Computed values

Formula & Space group & System & Functional & Result \\
\hline
WLiO₃ & R3c, no. 161 & - & r²SCAN & volume per atom 10.4 A^3/atom \\
Sr₆YInB₆O₁₈ & R3̄, no. 148 & - & HSE & calculated direct gap Eg^dir 6.09 eV; theoretical density 4.41 g cm⁻³ \\
V₂TiO₄ & P1̄, no. 2 & neutral missing vanadium atom (Va_V) & r2SCAN+U & vacancy-induced change in total magnetic moment 1 μ_B \\
Ba₂GeSe₄ & P2₁/m, no. 11 & - & HSE & calculated direct gap Eg^dir 2.35 eV; calculated electronic band gap Eg with SOC included 2.28 eV \\
SnGe3O8 & P3221 & element: O & r2SCAN, with a core hole & mean EB(O 1s) with the core hole included 528.56 eV; range of O 1s core-level binding energies across sites 0.32 eV \\
VNb₂O₆ & P4₂/mnm, no. 136 & - & r²SCAN & volume per atom 11.4 A^3/atom \\
Ta₁₁HfSi₂₄ & C2, no. 5 & (201̄) face & r²SCAN & E_surf 2.22 J/m2 \\
CuPt₄ & I4/m, no. 87 & - & r²SCAN & heat of formation -0.09 eV per atom \\